DFT results

1. H|Si1Ge1|Cl at −1.5% strain with 20×10¹² electrons per cm²: r2SCAN meta-GGA Stark shift ΔE_g -77 meV, capacitance equivalent thickness 1.62 nm
2. Br|Si2|CH3 at +2% strain with 12×10¹² electrons per cm²: Quantum ESPRESSO (PBE, charged gate) Stark shift ΔE_g 26 meV, applied gate voltage 0.957 V, capacitance equivalent thickness 1.43 nm
3. CN–Ge4–H film with an n-type carrier density of 15×10¹²/cm²: Quantum ESPRESSO (PBE, charged gate) Stark shift ΔE_g -9 meV